Simulation summary

Formula  System  Theory  Remark  Total Bader charge Q of the gas-derived atoms in the TS structure [e]
amorphous SiO2 with 4.1 Si-CH3 per nm²  etch step (*O)3Si(CH3) + HCl(g) → (*O)2SiCl(CH3) + *OH (HCl breaking the Si-O back bond), at the Si that starts bonded to O at 1.62, O at 1.64, O at 1.67 and C at 1.85 Å, whose 1.62 Å bond breaks, 1.45 nm² cell  r2SCAN+rVV10  one patch of a glass that a learned potential made; one site of one small amorphous model; the saddle covers only part of the step; charges from the smooth valence density  -0.10